Simulation summary

O-covered Ir(111) (0.25 ML, fcc sites, 2×2), surface Ir atom (bonded to O and 9 Ir; 1.2 Å below the surface's top heavy atom; one of 12 alike) / r²SCAN+rVV10 / d(Ir–O) 2.02 angstrom / min. Ir-Ir bond distance 2.58 angstrom / longest Ir-Ir bond distance 2.84 angstrom